HISS predicts that a neutral nitrogen self-interstitial in monoclinic Sc₄CN in P2/m, #10 (simulation box of 24 atoms) has a DOS within ~0.4 eV of EF of 0.475 states/eV per atom.

r2SCAN gives copper on the silver site in orthorhombic AgS₂ in Fmmm, #69 (1 in every 10 substituted) a DOS within ~0.4 eV of EF of 0.147 states/eV per atom.

N12 gives a neutral gallium vacancy (5-fold site) in tetragonal Sr₂Pt₄NiGa₃ in P-4m2, #115 (simulation box of 30 atoms) a DOS within ~0.4 eV of EF of 0.510 states/eV per atom.

HISS gives hexagonal LaPt₂Zn₃ in P6/mmm, #191 a DOS within ~0.4 eV of EF of 0.346 states/eV per atom.